DFT results

Ge2Te2TiZr (P4mm) | DFT-HSE06 | calculated band gap: 0.00 eV
ilmenite-type NiO3Ti | LDA+U (remark: not the ground state) | largest spin moment on one atom: 1.652 μB [experimental value: ordered moment 2.2 μB (trigonal, for Ni, 4.2 K)]
NbPd7 (I4/mmm), (100) surface, 5.9 Å film | vdW-DF3-opt1 | work function: 5.03 eV
Bi2Sb4Se4Te5 (Cm), nanosheet, 2-layer | HSE06+D3(BJ) | calculated smallest direct gap: 0.521 eV
Hf2PdAu3 (P4mm), (110) surface, 7.4 Å film | DFT-PBEsol | density of states within about 0.2 eV of the Fermi level: 0.540 states/eV per atom
Ti6MoCo5 (Cmmm), (010) surface, 6.3 Å film | DFT-r2SCAN | work function: 4.32 eV
strontium palladium germanide (SrPdGe3) (Fmm2) | DFT-r2SCAN | volume: 20.6 Å³/atom
BSSe (P-1), neutral lithium interstitial (Li(i)), 36-atom simulation cell | r²SCAN+D3(BJ) | largest shift of a host atom: 0.341 Å